Simulation summary

## [Mg(C₅H₇O₂)(OH)(H₂O)₃] in aqueous solution, octahedral, singlet, ligand bound by 2 carbonyl O; ligand, in any protonation state: acetylacetonate
ωB97M-V/SMD//B3LYP-D4 with no outer waters results
q_IAO(Mg): 1.64 e
intrinsic atomic orbital charge on the acetylacetonate ligand: -0.86 e
⟨q_IAO⟩ of the H₂O ligands: 0.04 e
sum of IAO atomic charges over the OH ligand: -0.90 e
IAO partial charge of the most positively charged hydrogen atom: 0.427 e